First-principles data

Y5SnS4 in I4/m, no. 87 by r2SCAN => ρλ along the worst axis 20.8 ×10⁻¹⁶ Ω m²
Ti3MnB4 in Pmmm, no. 47 by r2SCAN => ρλ along the worst axis 38.5 ×10⁻¹⁶ Ω m²
BaCu2Ga in Pmmn, no. 59 by r2SCAN => ρλ along the worst axis 38.3 ×10⁻¹⁶ Ω m²
Rb3Li2ZnF9 in P-3m1 by r2SCAN => ρλ along the worst axis 129 ×10⁻¹⁶ Ω m², transport spin polarization P_t -100 %
CaMn6Ge6 in P6/mmm, no. 191 by r2SCAN => ρλ along the worst axis 22.7 ×10⁻¹⁶ Ω m², transport spin polarization P_t 4 %
NbCuGa in Amm2, no. 38 by r2SCAN => ρλ along the worst axis 25.4 ×10⁻¹⁶ Ω m²
Au7GaSn2Sb2 in I4/mmm, no. 139 by r2SCAN => ρλ along the worst axis 33.2 ×10⁻¹⁶ Ω m²
La6AsP3Se2 in C2/m, no. 12 by r2SCAN+rVV10 => ρλ along the worst axis 27.2 ×10⁻¹⁶ Ω m²